Simulation summary

| Compound | Space group | System | Theory | Remark | Result |
|---|---|---|---|---|---|
| tantalum tungsten nitride TaW4N5 | #38 | - | r²SCAN+SOC | - | DOS within ~0.2 eV of E_F 0.465 states/eV per atom |
| Sn3C | R-3m | - | DFT-PBEsol | - | DOS within ~0.2 eV of E_F 0.392 states/eV per atom |
| ZrMgSi | P-6m2 | on the lattice of ZrZnSi | DFT-PBEsol | - | DOS within ~0.2 eV of E_F 0.173 states/eV per atom; average Fermi velocity 4.383 10⁵ m/s; orientationally averaged unscreened plasma frequency 2.326 eV; Drude plasma frequency for light polarized in the basal plane 2.324 eV; Drude ħω_p (c-axis component) 2.332 eV; direction-averaged resistivity scaling figure of merit (ρ_0λ) 42.53 10⁻¹⁶ Ω m² |
| erbium bismuth nitride Er2BiN2 | #139 | - | DFT-HSE06 | - | DOS within ~0.2 eV of E_F 0.382 states/eV per atom; spin polarization near E_F -1.69 %; maximum site-projected spin moment 2.976 μ_B |
| C54-TiSi2 | - | (001)-plane biaxial strain: -3.6%, cell clamped out of plane | AM05 | - | DOS within ~0.2 eV of E_F 0.355 states/eV per atom; E_strain 48.10 meV per atom; average of the two in-plane principal stresses (tension taken as positive) -17.18 GPa |
| tantalum silicide TaSi | #187 | - | DFT-PBEsol | - | DOS within ~0.2 eV of E_F 0.399 states/eV per atom; average Fermi velocity 6.675 10⁵ m/s; orientationally averaged unscreened plasma frequency 5.917 eV; Drude plasma frequency for light polarized in the basal plane 6.218 eV; Drude ħω_p (c-axis component) 5.261 eV; direction-averaged resistivity scaling figure of merit (ρ_0λ) 11.28 10⁻¹⁶ Ω m² |
| iron hafnium fluoride FeHfF6 | #166 | - | LDA+U | doubtful: the run may have ended in a false, metastable or unconverged electronic or spin state | DOS within ~0.2 eV of E_F 0.866 states/eV per atom; spin polarization near E_F -100 % |
| niobium gallium carbide Nb2GaC | #166 | - | r²SCAN+rVV10 | - | DOS within ~0.2 eV of E_F 0.429 states/eV per atom; average Fermi velocity 5.091 10⁵ m/s |